At the r2SCAN meta-GGA level, In_Ge (next to 1 Ge and 4 Rh) in Y2IrRh3Ge4 (C222) (1/12 substitution) shows a mean density of states in a window of roughly ±0.4 eV centred on E_F of 0.423 states/eV per atom.
At the optB88-vdW level, Ta2WSnS8 (P1) shows a mean density of states in a window of roughly ±0.4 eV centred on E_F of 0.379 states/eV per atom.
At the PBEsol+SOC level, Al substituting for Si in Co3Si (P63/mmc) (1 in 6) shows a mean density of states in a window of roughly ±0.4 eV centred on E_F of 1.366 states/eV per atom, a net spin magnetisation per cell of 18.36 μB, a maximum spin magnetic moment on a single atom of 1.075 μB and a largest absolute orbital contribution to an atom's magnetic moment of 0.047 μB.
At the DFT (PBEsol) level, YRu2Ga2C (P4/mmm) shows a mean density of states in a window of roughly ±0.4 eV centred on E_F of 0.445 states/eV per atom.
At the DFT (PBEsol) level, neutral v_C (site 1 of 3) in ordered Ta0.6Nb0.4C (Immm) (50-site supercell) shows a mean density of states in a window of roughly ±0.4 eV centred on E_F of 0.346 states/eV per atom.
At the SOGGA level, neutral Ni_Ir in Ir3NiB3 (R-3) (28-site supercell) shows a mean density of states in a window of roughly ±0.4 eV centred on E_F of 0.376 states/eV per atom.
According to HSE06 hybrid DFT, neutral Mn_Rh in MnRh2TeO8 (P2/m) (24-site supercell) has a mean density of states in a window of roughly ±0.4 eV centred on E_F of 0.067 states/eV per atom, a spin polarization near E_F of 61.47 %, a net spin magnetisation per cell of 10 μB and a maximum spin magnetic moment on a single atom of 3.270 μB.
At the DFT-LDA level, Pb_Al in B2 IrAl (12.5% Pb substitution) shows a mean density of states in a window of roughly ±0.4 eV centred on E_F of 0.549 states/eV per atom.
At the r2SCAN+D3(BJ) level, Mo3ReS6Se2 (Pmm2) shows a mean density of states in a window of roughly ±0.4 eV centred on E_F of 0.263 states/eV per atom.
At the optB88-vdW level, Pt3In2 (P63/mmc) (remark: doubtful) shows a mean density of states in a window of roughly ±0.4 eV centred on E_F of 0.224 states/eV per atom.
According to DFT (PBEsol), Rh_Ir in Y2Ir3Zn (R-3m) (1/12 substitution) has a mean density of states in a window of roughly ±0.4 eV centred on E_F of 0.721 states/eV per atom.
At the r2SCAN meta-GGA level, neutral v_U in U3As4 (I-43d) (28-site supercell) shows a mean density of states in a window of roughly ±0.4 eV centred on E_F of 0.906 states/eV per atom, a spin polarization near E_F of 66.09 %, a net spin magnetisation per cell of 18.58 μB and a maximum spin magnetic moment on a single atom of 1.958 μB.